Ti2Co (space group I4/mmm), -1.2% uniaxial strain along [110] | PET-OMat-S (machine-learned potential) | E(ε) − E(0): 0.963 meV/atom | axial stress under uniaxial loading (tensile positive): -1.789 GPa
C2H12F6N6Ti (space group C2/m) | PET-OMat-S+D3(BJ) (machine-learned potential) | minimum optical phonon frequency ω_min at the Γ point (imaginary modes negative): 55.78 1/cm
C5FeSe5 (space group C2/c) | r²SCAN+rVV10 | direction-averaged hole mass mh (harmonic mean): 1.164 m_0
ordered KTa0.5Nb0.5O3 (space group Cm), under uniaxial strain of -1% in the [001] direction | optB88-vdW (remark: doubtful) | direction-averaged hole mass mh (harmonic mean): 1.535 m_0
ordered Hf0.25Ti0.75Se2 (space group C2/m), pressure: 1.5 GPa | GFN1-xTB (tight binding) (remark: doubtful: it relaxed to a cell whose proportions differ from the given one's by over 8%) | N(E) within ~0.4 eV of EF: 1.625 states/eV per atom
SrCd2YTe4 (space group P2/m) | hybrid DFT (HSE06) | ΔHf: -1.04 eV atom⁻¹
LiAgBa2Te2F2 (space group P-4m2) | PET-MAD-S 1.6 (machine-learned potential) | bulk modulus B: 41 GPa
Be3Hg3SeTe5 (space group P3m1), under uniaxial strain of +2% in the [0001] direction | MS-B86bl | E(ε) − E(0): 3.229 meV/atom | axial stress under uniaxial loading (tensile positive): 1.851 GPa
ordered Zr0.75Hf0.25Se0.5Te1.5 (space group P2/m) | r²SCAN+rVV10 | ΔHf: -1.16 eV atom⁻¹
SrPtAl (space group P213), on the lattice of SrPtGa | BEEF-vdW | computed bandgap: 0.00 eV
Ag3NbO4 (space group I-42m) | mBJ | computed bandgap: 2.02 eV
NiAs-type CrS, at the lattice parameters of TiS | DFT (r2SCAN) (remark: doubtful) | Poisson's ratio νH in the Hill approximation: -0.158